First-principles data

compound	space group	functional	result
HfRuAl	Cmcm, #63	DFT (r2SCAN)	quadrupole coupling size (Ru) 37.5 MHz; highest NQR line (Ru) 11.2 MHz; field gradient Vzz (Al) 4.02 ×10²¹ V/m²; field gradient's asymmetry (Al) 0.39; quadrupole coupling size (Al) 14.2 MHz; highest NQR line (Al) 4.16 MHz
Cs2RbSb2Br9	P-3m1, #164	r2SCAN+rVV10	quadrupole coupling size (Rb) 0.498 MHz; highest NQR line (Rb) 0.249 MHz; field gradient Vzz (Sb) -3.70 ×10²¹ V/m²; field gradient's asymmetry (Sb) 0.00; quadrupole coupling size (Sb) 48.6 MHz; highest NQR line (Sb) 14.6 MHz
Ba3Nb4O12	Im-3m, #229	DFT (r2SCAN)	quadrupole coupling size (Nb) 21.0 MHz; highest NQR line (Nb) 3.50 MHz; field gradient Vzz (O) 1.41 ×10²¹ V/m²; field gradient's asymmetry (O) 0.79; quadrupole coupling size (O) 0.871 MHz; highest NQR line (O) 0.238 MHz
Mo2Co	I4/mcm, #140	DFT (r2SCAN)	quadrupole coupling size (Co) 10.3 MHz; highest NQR line (Co) 2.21 MHz
AlCrO4	Cmmm, #65	r2SCAN+U	quadrupole coupling size (Cr) 11.8 MHz; highest NQR line (Cr) 6.15 MHz
Sc2HfRh4Zn	R-3m, #166	DFT (r2SCAN)	quadrupole coupling size (Hf) 88.3 MHz; highest NQR line (Hf) 18.9 MHz; field gradient Vzz (Zn) 0.03 ×10²¹ V/m²
Sr2Rh4ZnSn3	P-4m2	DFT (r2SCAN)	quadrupole coupling size (Zn) 6.08 MHz; highest NQR line (Zn) 1.82 MHz
ordered Ba0.5Sr0.5BrF	P4mm, #99	DFT (r2SCAN)	quadrupole coupling size (Sr) 25.9 MHz; highest NQR line (Sr) 4.31 MHz; field gradient Vzz (F) 1.33 ×10²¹ V/m²; field gradient's asymmetry (F) 0.39